Simulation summary

We ran GGA-PBE on a sheet of Sn2GeTe6 and found that its WF is 5.10 eV.

When a two-dimensional (2D) nanosheet of hafnium tantalum selenide HfTaSe4 is calculated with PBEsol+SOC, the WF is 4.87 eV.

We ran HSE06 hybrid DFT on a sheet of ZrTe5 (remark: doubtful: the step to a band edge, which was taken from another method's bands, may not hold here) and found that its WF is 4.30 eV.

We ran GGA-PBE on a sheet of Sb2TaNbS8 (+0.5% biaxial strain in its plane) and found that its WF is 5.58 eV.

We ran GGA-PBE on a sheet of Sn2S3Te (remark: doubtful: the cells may differ in a second way, such as a distortion that only some of them made, so their differences needn't come from the stated change) and found that its WF is 5.04 eV.

We ran GGA-PBE on a two-dimensional (2D) nanosheet of ZrSnS2Se2 (+2% uniaxial strain along the shortest lattice vector) (remark: doubtful) and found that its WF is 6.21 eV.

When a two-dimensional (2D) nanosheet of tantalum disulfide (TaS2) is calculated with r2SCAN meta-GGA, the WF is 6.07 eV.

We ran HSE03 on a sheet of SnMoS2Se2 and found that its WF is 5.88 eV.